{"formula": "(01-18)-oriented C4Ta3Y surface", "sg": "R-3m", "xc": "r2SCAN", "remark": "on (01−18), N next to Y, H to C", "energy of NH3's fragments side by side in r2SCAN [eV]": -1.45}
{"formula": "(100)-oriented As3Ca3V surface", "sg": "Pnma", "xc": "r2SCAN", "remark": "on (100), N next to Ca, H to As", "energy of NH3's fragments side by side in r2SCAN [eV]": -0.26}
{"formula": "(01-18)-oriented As5Sc6Se surface", "sg": "R3m", "xc": "r2SCAN", "remark": "on the ScAs side of (01−18), N next to Sc, H to As", "energy of NH3's fragments side by side in r2SCAN [eV]": -1.82}
{"formula": "(01-14)-oriented C6Hf5Ti surface", "sg": "P-3m1", "xc": "r2SCAN", "remark": "on (01−14), N next to Hf, H to C", "energy of NH3's fragments side by side in r2SCAN [eV]": -0.58}
{"formula": "(01-18)-oriented C2N2SrZr3 surface", "sg": "R-3m", "xc": "r2SCAN", "remark": "on (01−18), nearest to N and Sr", "energy of NH3's fragments side by side in r2SCAN [eV]": -1.47}
{"formula": "(001)-oriented Co2DyIn surface", "sg": "Pmma", "xc": "r2SCAN", "remark": "on (001), nearest to In", "energy of NH3's fragments side by side in r2SCAN [eV]": -0.85}
{"formula": "(001)-oriented Ta5C4H surface", "sg": "I4/m", "xc": "r2SCAN", "remark": "on (001), N next to Ta, H to C", "energy of NH3's fragments side by side in r2SCAN [eV]": 0.11}
{"formula": "(10-14)-oriented COZr2 surface", "sg": "R-3m", "xc": "r2SCAN", "remark": "on (10−14), N next to Zr, H to C", "energy of NH3's fragments side by side in r2SCAN [eV]": -1.30}